Calculated properties

crystal  space group  system  functional  remark  result
(2×1) Si0.5Ge0.5(100) with one chlorine atom chemisorbed on each atom of the surface dimers  -  etch step (*Ge)(*Si)GeCl2 → the surface without it + GeCl2(g) (GeCl2 leaving; once the site has reacted with 1 HCl), at the Ge that starts bonded to Cl at 2.17, Cl at 2.18, Si at 2.41 and Ge at 2.45 Å, whose 2.41 Å bond breaks, whose 2.45 Å bond breaks, 1.22 nm² cell  HSE06-D3(BJ)//r²SCAN+rVV10  not checked against measurements; includes the strain of a crowded layer; one random arrangement of the alloy  reaction energy to the adsorbed final state, before desorption 1.45 eV
Ru substituting for one Ti atom at a depth of 3.1 Å in Si/Ti-terminated TiSi(210)  -  lattice constants b < c < a  BEEF-vdW on rescaled rev-vdW-DF2 geometries  the same calculation in rev-vdW-DF2 missed its lab check on pure metals  substitution energy of Ru for Ti relative to bulk Ru and bulk Ti 1.18 eV; E_seg (vs. equivalent site 5.1 Å deep, negative when this site is preferred) -0.06 eV
prereaction complex for gas-phase formation of B(OH)3 and HBr from BBr(OH)2 and H2O by protonolysis  -  spin multiplicity 1  PBE0-D3(BJ)//ωB97X-D3(BJ)  not checked against measurements  enthalpy relative to the separated reactants at 298 K -31.6 kJ/mol
4H-silicon carbide  P6_3mc, hexagonal  pair made of a carbon antisite on the silicon site and a substitutional sulfur impurity at the carbon site, 4H polytype, charge 0, on the C site with 4 Si at 1.88 to 1.90 Å and the Si site with 4 C at 1.88 to 1.89 Å, atom: Si with 3 C at 1.85 Å and 1 S at 2.14 Å, 2.1 Å from the defect  PBEsol ΔSCF on r²SCAN geometries  such values missed their lab check; the frozen core may make Si's shifts 10 to 20% too large  Si 2p BE shift referenced to the same crystallographic site in the pristine host 0.42 eV; Si 2p core-level binding energy shift relative to the average over Si sites in the perfect crystal 0.44 eV